## lead bismuth iodide Pb2BiI [R-3m, no. 166]
DFT (LDA) results
elastic stiffness coefficient c44: 32.59 GPa
Voigt-Reuss-Hill Poisson ratio ν_VRH: 0.285
longitudinal wave speed cL in a polycrystal: 2.727 km s⁻¹
shear sound speed (polycrystalline): 1.496 km s⁻¹
Debye temperature (elastic): 151.8 K

## CrPtGa [P3m1]
DFT-r2SCAN results
remark: doubtful: the cell is unstable against strain in DFT
elastic stiffness coefficient c44: 19.57 GPa
Voigt-Reuss-Hill Poisson ratio ν_VRH: 0.396
longitudinal wave speed cL in a polycrystal: 4.079 km s⁻¹
shear sound speed (polycrystalline): 1.691 km s⁻¹
Debye temperature (elastic): 230.9 K

## PtNi2CuCo4 [P4mm]
EAM (force field) results
elastic stiffness coefficient c44: 100.3 GPa
Voigt-Reuss-Hill Poisson ratio ν_VRH: 0.340
longitudinal wave speed cL in a polycrystal: 4.820 km s⁻¹
shear sound speed (polycrystalline): 2.376 km s⁻¹
Debye temperature (elastic): 351.1 K

## ordered Cd0.6Hg0.4S0.8Se0.2 [I-4m2, no. 119]
PET-OMat-S (machine-learned potential) results
elastic stiffness coefficient c44: 24.47 GPa
Voigt-Reuss-Hill Poisson ratio ν_VRH: 0.349
longitudinal wave speed cL in a polycrystal: 3.524 km s⁻¹
shear sound speed (polycrystalline): 1.696 km s⁻¹
Debye temperature (elastic): 188.8 K

## Sc-Hf-Li compound Sc5HfLi4 [P4/mmm, no. 123], on the lattice of Sc5HfCu4
PET-OMat-S (machine-learned potential) results
elastic stiffness coefficient c44: 40.53 GPa
Voigt-Reuss-Hill Poisson ratio ν_VRH: 0.316
longitudinal wave speed cL in a polycrystal: 5.125 km s⁻¹
shear sound speed (polycrystalline): 2.656 km s⁻¹
Debye temperature (elastic): 335.5 K

## IrAu3 [Pm-3m]
DFT (LDA) results
elastic stiffness coefficient c44: 77.63 GPa
Voigt-Reuss-Hill Poisson ratio ν_VRH: 0.420

## Mn2Ti2CSi2 [I4/mmm, no. 139]
PET-OMat-S (machine-learned potential) results
elastic stiffness coefficient c44: 58.36 GPa
Voigt-Reuss-Hill Poisson ratio ν_VRH: 0.277
longitudinal wave speed cL in a polycrystal: 7.410 km s⁻¹
shear sound speed (polycrystalline): 4.117 km s⁻¹
Debye temperature (elastic): 585.1 K

## Ag-Cu compound AgCu [P4/mmm, no. 123]
PET-OMAD-S (machine-learned potential) results
elastic stiffness coefficient c44: 68.66 GPa
Voigt-Reuss-Hill Poisson ratio ν_VRH: 0.356
longitudinal wave speed cL in a polycrystal: 4.286 km s⁻¹
shear sound speed (polycrystalline): 2.024 km s⁻¹
Debye temperature (elastic): 281.2 K

## Ca-Cd-Sn compound CaCdSn [P6_3/mmc, no. 194]
SevenNet-0 (machine-learned potential) results
elastic stiffness coefficient c44: 12.82 GPa
Voigt-Reuss-Hill Poisson ratio ν_VRH: 0.350
longitudinal wave speed cL in a polycrystal: 2.947 km s⁻¹
shear sound speed (polycrystalline): 1.415 km s⁻¹
Debye temperature (elastic): 158.3 K

## Co-Rh-Al compound CoRhAl [P3m1, no. 156]
DFT-r2SCAN results
remark: doubtful
elastic stiffness coefficient c44: 84.82 GPa
Voigt-Reuss-Hill Poisson ratio ν_VRH: 0.260
longitudinal wave speed cL in a polycrystal: 5.961 km s⁻¹
shear sound speed (polycrystalline): 3.396 km s⁻¹
Debye temperature (elastic): 474.6 K

## yttrium germanide YGe2 [I4_1/amd, no. 141]
PET-OMat-S (machine-learned potential) results
elastic stiffness coefficient c44: 4.42 GPa
Voigt-Reuss-Hill Poisson ratio ν_VRH: 0.386

## BeMg2Se2Te [P3m1, no. 156]
MACE-MPA-0 (machine-learned potential) results
elastic stiffness coefficient c44: 17.65 GPa
Voigt-Reuss-Hill Poisson ratio ν_VRH: 0.313
longitudinal wave speed cL in a polycrystal: 4.803 km s⁻¹
shear sound speed (polycrystalline): 2.506 km s⁻¹
Debye temperature (elastic): 282.9 K

## Y2AsBi [P4/mmm]
SevenNet-0 (machine-learned potential) results
elastic stiffness coefficient c44: 13.76 GPa
Voigt-Reuss-Hill Poisson ratio ν_VRH: 0.333
longitudinal wave speed cL in a polycrystal: 3.861 km s⁻¹
shear sound speed (polycrystalline): 1.933 km s⁻¹
Debye temperature (elastic): 210.8 K

## lanthanum palladium arsenide LaPdAs [I4_1md, no. 109]
DFT-PBEsol results
elastic stiffness coefficient c44: 32.28 GPa
Voigt-Reuss-Hill Poisson ratio ν_VRH: 0.344
longitudinal wave speed cL in a polycrystal: 4.374 km s⁻¹
shear sound speed (polycrystalline): 2.134 km s⁻¹
Debye temperature (elastic): 254.6 K

## cesium metaarsenite [P3_121, no. 152]
DFT (LDA) results
remark: doubtful: the cell is unstable against strain in DFT
elastic stiffness coefficient c44: 20.68 GPa
Voigt-Reuss-Hill Poisson ratio ν_VRH: 0.323

## LiAuF2 [R-3m]
SevenNet-0 (machine-learned potential) results
elastic stiffness coefficient c44: 11.16 GPa
Voigt-Reuss-Hill Poisson ratio ν_VRH: 0.343

## Cu-Pt-Ni compound Cu5PtNi2 [I4/mmm, no. 139]
EAM (force field) results
elastic stiffness coefficient c44: 94.17 GPa
Voigt-Reuss-Hill Poisson ratio ν_VRH: 0.321
longitudinal wave speed cL in a polycrystal: 4.632 km s⁻¹
shear sound speed (polycrystalline): 2.377 km s⁻¹
Debye temperature (elastic): 350.8 K

## Ca-Mg compound CaMg [Pm-3m, no. 221]
DFT-HSE06 results
elastic stiffness coefficient c44: 27.03 GPa
Voigt-Reuss-Hill Poisson ratio ν_VRH: 0.245
longitudinal wave speed cL in a polycrystal: 5.230 km s⁻¹
shear sound speed (polycrystalline): 3.039 km s⁻¹
Debye temperature (elastic): 317.0 K

## niobium molybdenum germanide Nb2MoGe2 [P4/mbm, no. 127]
PET-OMAD-S (machine-learned potential) results
elastic stiffness coefficient c44: 112.5 GPa
Voigt-Reuss-Hill Poisson ratio ν_VRH: 0.288
longitudinal wave speed cL in a polycrystal: 5.865 km s⁻¹
shear sound speed (polycrystalline): 3.198 km s⁻¹
Debye temperature (elastic): 422.3 K

## LiZrIrSn [F-43m]
DFT (LDA) results
elastic stiffness coefficient c44: 108.5 GPa
Voigt-Reuss-Hill Poisson ratio ν_VRH: 0.284
longitudinal wave speed cL in a polycrystal: 5.054 km s⁻¹
shear sound speed (polycrystalline): 2.775 km s⁻¹
Debye temperature (elastic): 364.8 K

## Cs2SnCl5Br [I4mm, no. 107], on the lattice of Cs2GeCl5Br
PET-MAD-S 1.6 (machine-learned potential) results
elastic stiffness coefficient c44: 10.67 GPa
Voigt-Reuss-Hill Poisson ratio ν_VRH: 0.286
longitudinal wave speed cL in a polycrystal: 2.541 km s⁻¹
shear sound speed (polycrystalline): 1.390 km s⁻¹
Debye temperature (elastic): 146.4 K

## Hf-Ir-Ga compound Hf5IrGa2 [I4/mmm, no. 139]
MACE-MPA-0 (machine-learned potential) results
elastic stiffness coefficient c44: 47.71 GPa
Voigt-Reuss-Hill Poisson ratio ν_VRH: 0.386
longitudinal wave speed cL in a polycrystal: 3.652 km s⁻¹
shear sound speed (polycrystalline): 1.576 km s⁻¹
Debye temperature (elastic): 198.3 K

## FeCo2Ni [I-4m2]
MEAM (force field) results
elastic stiffness coefficient c44: 100.1 GPa
Voigt-Reuss-Hill Poisson ratio ν_VRH: 0.327
longitudinal wave speed cL in a polycrystal: 6.072 km s⁻¹
shear sound speed (polycrystalline): 3.080 km s⁻¹
Debye temperature (elastic): 458.1 K

## ordered Sn0.75Ge0.25Se [R3m, no. 160]
DFT-PBEsol results
elastic stiffness coefficient c44: 41.52 GPa
Voigt-Reuss-Hill Poisson ratio ν_VRH: 0.276
longitudinal wave speed cL in a polycrystal: 3.650 km s⁻¹
shear sound speed (polycrystalline): 2.029 km s⁻¹
Debye temperature (elastic): 227.6 K

## Cr8Pt [I4/mmm], on the lattice of V8Pt
SevenNet-l3i5 (machine-learned potential) results
elastic stiffness coefficient c44: 32.06 GPa
Voigt-Reuss-Hill Poisson ratio ν_VRH: 0.385
longitudinal wave speed cL in a polycrystal: 4.366 km s⁻¹
shear sound speed (polycrystalline): 1.888 km s⁻¹
Debye temperature (elastic): 264.4 K

## Fe-Co-Pt compound FeCoPt6 [I4/mmm, no. 139]
SevenNet-0 (machine-learned potential) results
elastic stiffness coefficient c44: 55.56 GPa
Voigt-Reuss-Hill Poisson ratio ν_VRH: 0.342
longitudinal wave speed cL in a polycrystal: 3.512 km s⁻¹
shear sound speed (polycrystalline): 1.720 km s⁻¹
Debye temperature (elastic): 235.4 K

## Sc-Rh-Au-Ga compound Sc4RhAu2Ga [R-3m, no. 166]
MACE-MPA-0 (machine-learned potential) results
elastic stiffness coefficient c44: 29.20 GPa
Voigt-Reuss-Hill Poisson ratio ν_VRH: 0.322
longitudinal wave speed cL in a polycrystal: 4.014 km s⁻¹
shear sound speed (polycrystalline): 2.055 km s⁻¹
Debye temperature (elastic): 257.3 K

## manganese germanide Mn5Ge [P-62m, no. 189]
MACE-MPA-0 (machine-learned potential) results
elastic stiffness coefficient c44: 36.90 GPa
Voigt-Reuss-Hill Poisson ratio ν_VRH: 0.331
longitudinal wave speed cL in a polycrystal: 4.985 km s⁻¹
shear sound speed (polycrystalline): 2.505 km s⁻¹
Debye temperature (elastic): 372.2 K

## Ti-Nb-Co-Ag compound TiNbCo4Ag2 [P-4m2, no. 115]
MACE-MPA-0 (machine-learned potential) results
elastic stiffness coefficient c44: 71.08 GPa
Voigt-Reuss-Hill Poisson ratio ν_VRH: 0.370

## Cd5Hg2Se2Te5 [R3m]
SevenNet-l3i5+D3(BJ) (machine-learned potential) results
elastic stiffness coefficient c44: 9.69 GPa
Voigt-Reuss-Hill Poisson ratio ν_VRH: 0.374
longitudinal wave speed cL in a polycrystal: 2.954 km s⁻¹
shear sound speed (polycrystalline): 1.325 km s⁻¹
Debye temperature (elastic): 138.6 K

## chalcopyrite CuInS2 [I-42d]
DFT-PBEsol results
elastic stiffness coefficient c44: 38.79 GPa
Voigt-Reuss-Hill Poisson ratio ν_VRH: 0.343
longitudinal wave speed cL in a polycrystal: 4.795 km s⁻¹
shear sound speed (polycrystalline): 2.344 km s⁻¹
Debye temperature (elastic): 285.1 K
measured: Debye temperature 264 K (chalcopyrite)

## Al4BP5 [I-4m2, no. 119]
GFN1-xTB (tight binding) results
elastic stiffness coefficient c44: 50.64 GPa
Voigt-Reuss-Hill Poisson ratio ν_VRH: 0.283
calculated Vickers hardness (empirical relation): 6.255 GPa
longitudinal wave speed cL in a polycrystal: 7.669 km s⁻¹
shear sound speed (polycrystalline): 4.217 km s⁻¹
Debye temperature (elastic): 519.9 K